Simulation summary

Task: estimate the DFT-PBE result for a Hg substitutional on Ga (site 1 of 2) in Ga2AlN3 [P6_3mc, no. 186] (1 in 12).
Answer: lattice parameter along the a axis 3.205 Å, lattice constant c 15.72 Å, average of the 4 shortest interatomic distances from the doping site 2.233 Å and change in average atomic volume 2.297 %

Task: estimate the DFT-PBEsol result for the (110) surface of L10 NiFe [P4/mmm] (5.2 Å film).
Answer: net spin moment 1.74 μB per atom

Q: What does DFT-PBEsol give for the (010) surface of AlNbO4 [Pbcn] (5.6 Å film)?
A: The ionization potential (IP) is 7.45 eV.

Task: estimate the DFT-PBEsol result for WC-type molybdenum phosphide.
Answer: electronic DOS in a window of about ±0.2 eV centered on the Fermi energy 0.388 states/eV per atom and ⟨v_F⟩ 6.253 10⁵ m/s

Task: estimate the PET-OMat-S (machine-learned potential) result for HgCdTe2 [P-4m2, no. 115].
Answer: C44 19.36 GPa, Poisson's ratio from the Hill-averaged bulk and shear moduli 0.320, longitudinal sound velocity v_l (polycrystalline) 2.814 km s⁻¹, aggregate shear-wave velocity V_S 1.447 km s⁻¹ and Θ_D (elastic) 145.2 K

Q: What does DFT-PBEsol give for a Pb3S2Se(010) slab [Immm, no. 71] (6.0 Å film)?
A: The ionization potential (IP) is 4.40 eV.

Task: estimate the DFT-r2SCAN result for an InGaP2(11-20) slab [P3m1, no. 156] (6.0 Å film) (remark: doubtful: it includes the strain energy of another functional's geometry).
Answer: γ_surf 0.71 J/m2

Q: What does DFT-PBEsol give for Al substituting for Ir (next to 3 Ni, 1 Ru and 6 Si) in RuIr3Ni2Si3 [P3m1] (1 in 12)?
A: The electronic DOS in a window of about ±0.4 eV centered on the Fermi energy is 0.699 states/eV per atom.

Task: estimate the DFT-PBE result for an IrPtSi2(010) slab [P2_1/m, no. 11] (3.5 Å film) (remark: doubtful: it includes the strain energy of another functional's geometry).
Answer: γ_surf 1.39 J/m2

Q: What does DFT-PBEsol give for a Nb2WRuN3(100) slab [Imm2, no. 44] (10.5 Å film)?
A: The electron work function is 3.75 eV.

Q: What does GFN1-xTB (tight binding) give for a neutral interstitial Cu atom in SnGeSi14 [P-42m, no. 111] (32-atom cell)?
A: The calculated HOMO-LUMO gap is 0.000 eV.

Q: What does HSE06@PBE give for a LiC(010) slab [Immm, no. 71] (16.9 Å film)?
A: The ionization potential (IP) is 7.18 eV.